Computed values

## clean Ru(0001) vs. amorphous SiO2 with 4.1 OH/nm², initial uptake of bis(ethylcyclopentadienyl)ruthenium after the inhibitor 1,3-dimethylimidazol-2-ylidene (100 Pa; a full layer wherever it stays), 10 Pa precursor partial pressure
transition-state theory on r2SCAN+rVV10 (no better than guessing on published processes) results
remark: this method missed its lab check on sticking probabilities; first steps on ideal surfaces, not a film's selectivity; one patch of a glass that a learned potential made; the limits are for a further step that takes 1 s or no time; the slab has a lower form; this approach missed its lab check on selectivity; uptake on Ru(0001) is rough; uptake on SiO2 is rough
minimum log10 ratio of the uptake rate on Ru(0001) to that on SiO2 at 150 °C: -8.3
upper limit of log10 of the uptake rate on Ru(0001) over that on SiO2 at 150 °C: -5.9